Within PBEsol, GePtSiZr2 [C2/m, #12] is found to have a K0 of 168 GPa.
Within HSE06, Al2PdZr2(100) surface [P4/mbm, #127] (t_film = 12.9 Å) is found to have a N(E) within ~0.2 eV of EF of 0.299 states/eV per atom.
Within LDA, F2Rb [I4/mmm, #139] is found to have a mean atomic volume of 16.8 Å3/atom.
Ga2GeO5(001) surface [Cmcm, #63] (t_film = 14.4 Å) was studied in HSE06, where its ionization energy equals 7.85 eV.
Within r²SCAN, a substitutional Si impurity at the C site in C4Nb4Ti [I4/m, #87] (1/16 substitution) is found to have a substitution energy E_sub of 3.28 eV.
Within HSE06, a substitutional Zr impurity at the Hf site in hafnium digermanide (HfGe2) [C2/c, #15] (1/10 substitution) is found to have a substitution energy E_sub of -0.47 eV.
Within r²SCAN, Ag8Ir [I4/mmm, #139] is found to have a N(E) within ~0.4 eV of EF of 0.431 states/eV per atom.
Within BEEF-vdW, neutral antisite P on the As sublattice (site 2 of 3) in As2Nb3P [Imm2, #44] (36-atom supercell) is found to have a N(E) within ~0.4 eV of EF of 0.289 states/eV per atom.
Within LDA, neutral antisite vanadium on the Al sublattice in AlCoV2 [I4/mmm, #139] (32-atom supercell) (remark: doubtful) is found to have a total spin moment per cell of 0.158 μ_B.
Neutral antisite Nb on the Mo sublattice (next to 3 S and 3 Se) in Mo3Nb2S7Se3 [Cm, #8] (45-atom supercell) was studied in r²SCAN (remark: doubtful: the average over energy may be far from the value at the Fermi level itself, and can even change the other way), where its N(E) within ~0.4 eV of EF equals 0.324 states/eV per atom.
Within r²SCAN, a (0001)-oriented surface of manganese(II) nitride (Mn3N2) [R-3c, #167] (t_film = 6.8 Å) (remark: doubtful: two programs disagree under PBEsol) is found to have a largest local magnetic moment (spin contribution) of 3.508 μ_B.
Within r²SCAN, Al4Co [C2/m, #12] is found to have a mean atomic volume of 14.5 Å3/atom.
The (001) surface of SrSeO4 [I41/a] (12.1 Å film) was studied in optB86b-vdW, where its ionization energy equals 7.34 eV.
Within r²SCAN0, a substitutional Sn impurity at the Zr site in zirconium trisulfide (ZrS3) [P21/m, #11] (1/8 substitution) is found to have a calculated largest gap near EF of 2.462 eV and a calculated energy of the lowest unoccupied state relative to the highest occupied state of 2.462 eV. Experimentally, undoped ZrS3 (ZrSe3 type, P21/m) has an optical gap of 2.08 eV (single crystal, indirect exciton gap, E perpendicular to b, optical absorption).
Au substituting for Pd in Pd2B [Pnnm] (1 in 16) was studied in MACE-MPA-0 (machine-learned potential), where its substitution energy E_sub equals 1.01 eV.
GeHfO8SiTi [Imm2, #44] was studied in LDA, where its hole eff. mass (directional harmonic avg.) equals 1.655 m₀.
Within evGW0@r²SCAN, Mg2Mn2Se3Te [Fmm2, #42] (remark: not the ground state) is found to have a calculated electronic band gap of 2.63 eV.
Al substituting for Ti in MoSi2-type Ti2Pd [I4/mmm] (1 in 18) was studied in r²SCAN, where its a equals 3.082 Å, its lattice parameter c equals 10.01 Å, its average of the 14 shortest interatomic distances from the doping site equals 2.927 Å and its atomic volume change ΔΩ/Ω0 equals -0.516 %.
Within PBEsol, a substitutional Y impurity at the Ca site in calcium scandate (CaSc2O4) [Cmcm, #63] (1/6 substitution) is found to have a substitution energy E_sub of -0.52 eV.
MnNiP(100) surface [P4/nmm, #129] (t_film = 8.4 Å) was studied in PBEsol, where its surface energy γ equals 2.04 J m-2.
Within PBEsol, Ba5Ca(010) surface [Amm2, #38] (t_film = 4.3 Å) is found to have a calculated electronic band gap of 0.00 eV.
Within PBEsol, CuPd2Sn4 [C2/m, #12] is found to have a mean atomic volume of 20.4 Å3/atom.
A neutral Ag vacancy (next to 3 Ag, 3 Ir and 8 Sc) in Ag3IrSc4 [R-3m, #166] (32-atom supercell) was studied in MGGAC, where its N(E) within ~0.4 eV of EF equals 0.723 states/eV per atom.
Nb2Mo3WCr2N4 [I4mm] was studied in SCAN+rVV10 (remark: doubtful: it includes the strain energy of another functional's geometry), where its formation energy equals -0.66 eV/atom.